{"formula": "MnPtO₃", "sg": "R3̄", "xc": "r2SCAN+U", "compression modulus [GPa]": 172}
{"formula": "WSiO5", "sg": "Cc", "xc": "r2SCAN+U", "compression modulus [GPa]": 47}
{"formula": "PtCu₆Au", "sg": "Fm3̄m", "xc": "r²SCAN", "compression modulus [GPa]": 177}
{"formula": "CuSi4O8N2Cl", "sg": "P21/m", "xc": "r2SCAN+rVV10", "compression modulus [GPa]": 44}
{"formula": "MgSb₂S₄", "sg": "R3̄m", "xc": "r2SCAN+rVV10", "compression modulus [GPa]": 41}
{"formula": "Ge₆S₇", "sg": "Cmcm", "xc": "r2SCAN+D4", "compression modulus [GPa]": 24}
{"formula": "Ag₃Cu₈AuO₆", "sg": "C2/m", "xc": "r2SCAN+U", "compression modulus [GPa]": 89}
{"formula": "LaGe₃Sb₃Se₉S₃", "sg": "R3c", "xc": "r²SCAN", "compression modulus [GPa]": 30}
{"formula": "Ti3Be2C4", "sg": "R-3m", "xc": "r²SCAN", "compression modulus [GPa]": 247}
{"formula": "Pb₂Sb₂O₇", "sg": "Ima2", "xc": "PBEsol", "compression modulus [GPa]": 120}
{"formula": "MoOF₃", "sg": "Cm", "xc": "r2SCAN+U+rVV10", "compression modulus [GPa]": 57}
{"formula": "TlLa6Te8", "sg": "Fm-3m", "xc": "r2SCAN+rVV10", "compression modulus [GPa]": 51}
{"formula": "SnW₂O₈", "sg": "C2/c", "xc": "r2SCAN+U", "compression modulus [GPa]": 88}
{"formula": "Ti₂AlB₂N₂", "sg": "R3̄m", "xc": "r²SCAN", "compression modulus [GPa]": 270}
{"formula": "Hf2BeAs2", "sg": "P63/mmc", "xc": "r²SCAN", "compression modulus [GPa]": 135}
{"formula": "Bi2Te", "sg": "P-3m1", "xc": "r²SCAN", "compression modulus [GPa]": 51}